DFT results

Compound  Space group  System  Functional  Shortest Br-V distance [Å]  Shortest Br-Si distance [Å]  Distance of Br from the nearest ideal Si site (a vacated one) [Å]  Length of Br's hop [Å]
VSi2  P6222  Br migration by the interstitial mechanism, at rest Br takes a site of Si and pushes that atom out, at the highest saddle for diffusion in three dimensions, Br next to 2 V and 6 Si, host Si displaced off the lattice sites  r2SCAN  2.21  2.26  1.54  1.10